formula	space group	case	functional	remark	E_f [eV]
hexagonal Al3CuTi2	#194	Ti_Al⁰, vs. pure elements, 36 atoms/cell	PBEsol	-	1.0
trigonal Cl6IrMgRb	#149	F_i⁰, vs. pure elements, 27 atoms/cell	optPBE-vdW	doubtful: it includes the strain energy of another functional's geometry	-1.6
cubic AgMgP	#216	V_Mg⁰, vs. pure elements, 24 atoms/cell	MACE-MPA-0 (machine-learned potential)	-	1.5
Nb2W2S3Se5	Pm	neutral S-on-Se antisite (site 5 of 5), 24-atom cell, from the pure elements	r2SCAN+D3(BJ)	-	-0.5
LaYSc2O6	Pmn21	neutral La vacancy, 40-atom cell, from the pure elements	SevenNet-l3i5+D3(BJ) (machine-learned potential)	-	12.3
rhombohedral Al3Ca2Rh	#166	Ca_Al⁰, vs. pure elements, 24 atoms/cell	PET-OMat-S (machine-learned potential)	-	1.9
Al2O3	P63/mmc	neutral Al vacancy (6-fold site), 40-atom cell, Al-rich	HSE06	doubtful: it includes the strain energy of another functional's geometry	12.5
triclinic Pt4SbSrZn	#2	V_Zn⁰, vs. pure elements, 42 atoms/cell	PBEsol	-	1.5
cubic Mo13Nb3	#221	V_Nb⁰, 32-atom simulation cell, Mo-rich chemical potentials	PBEsol	-	3.7
tetragonal AlGaMg6	#123	Ga_Al⁰, vs. pure elements, 64 atoms/cell	r2SCAN+D3(BJ)	-	-0.4
trigonal CdHgSe2	#156	V_Hg⁰ (site 2 of 3), vs. pure elements, 36 atoms/cell	r2SCAN+D4	-	2.5
tetragonal Co2GdSi2	#139	Co_Gd⁰, vs. pure elements, 40 atoms/cell	PBEsol	-	4.1
monoclinic Bi3O6Sc	#14	V_Sc⁰, vs. pure elements, 40 atoms/cell	LDA	doubtful: it includes the strain energy of another functional's geometry	11.2
La3Cu	Imm2	neutral La-on-Cu antisite, 36-atom cell, La-rich	HSE06	doubtful: it includes the strain energy of another functional's geometry	1.2
Na2MnSnSe4	I-4	neutral Na vacancy (site 1 of 2), 32-atom cell, from the pure elements	PBEsol	-	2.0
orthorhombic Cu5Pt2Zn	#55	V_Zn⁰, vs. pure elements, 32 atoms/cell	MACE-MPA-0 (machine-learned potential)	-	1.8
orthorhombic Ge2HfO8Ti	#44	H_i⁰, vs. pure elements, 24 atoms/cell	LDA	doubtful: it includes the strain energy of another functional's geometry	0.1
cubic HfNi4Pt	#216	Hf_Ni⁰, vs. pure elements, 24 atoms/cell	PBEsol	-	0.4
trigonal AlBa3O9Sn2	#164	V_Ba⁰ (site 1 of 2), vs. pure elements, 30 atoms/cell	PBEsol	-	9.5
monoclinic AsGa7InP7	#8	Ga_P⁰ (site 1 of 4), vs. pure elements, 32 atoms/cell	PBEsol	-	2.5
tetragonal Pd2Pt9Sb	#123	Pd_Pt⁰ (site 4 of 4), vs. pure elements, 24 atoms/cell	PET-MAD-S 1.6 (machine-learned potential)	-	-0.3
TiV3In2C2	P3m1	neutral V vacancy (site 1 of 3), 32-atom cell, from the pure elements	SCAN	doubtful: it includes the strain energy of another functional's geometry	3.0
Ca3Pd2	P4/mbm	neutral Pd vacancy, 30-atom cell, Ca-rich	PBEsol	-	0.0
rhombohedral Ca3GeN3	#148	V_N⁰, vs. pure elements, 28 atoms/cell	LDA	doubtful: it includes the strain energy of another functional's geometry	2.6
tetragonal AgCs5O2Te	#123	Te_Ag⁰, vs. pure elements, 36 atoms/cell	PBEsol	-	-0.6
monoclinic HgSSeZn	#6	V_S⁰ (next to 3 Hg and 1 Zn), vs. pure elements, 32 atoms/cell	r2SCAN	-	1.4
orthorhombic In5Rh	#51	N_i⁰, 24-atom simulation cell, Rh-rich chemical potentials	vdW-DF2	doubtful: it includes the strain energy of another functional's geometry	1.7
tetragonal AgMo7	#123	V_Mo⁰ (site 1 of 3), 32-atom simulation cell, Mo-rich chemical potentials	PBEsol	-	1.9
monoclinic S7SeV2W2	#8	Vac_V⁰ (site 1 of 2), vs. pure elements, 24 atoms/cell	LDA	doubtful: it includes the strain energy of another functional's geometry	4.9
tetragonal FS2SnSr	#129	V_Sn⁰, vs. pure elements, 40 atoms/cell	HSE06	doubtful: it includes the strain energy of another functional's geometry	2.6
monoclinic CoMoRhRu	#6	V_Ru⁰ (next to 2 Co, 4 Mo, 4 Rh and 2 Ru), vs. pure elements, 32 atoms/cell	vdW-DF2	doubtful: it includes the strain energy of another functional's geometry	0.7
cubic Laves phase Ir2Sc	-	V_Ir⁰, 24-atom simulation cell, Ir-rich chemical potentials	r2SCAN	-	2.1